Simulation summary

orthorhombic Ba3ZnGa in Cmcm | r2SCAN+rVV10 (remark: metallic, and in good metals electrons carry most of the heat) | Pugh's ratio B/G 1.48 | longitudinal speed of sound 2.65 km s⁻¹ | transverse elastic wave velocity v_t 1.58 km s⁻¹ | average sound speed v_avg 1.75 km s⁻¹ | Debye temperature 154 K | glass limit of κ_lat 0.28 W/(m·K)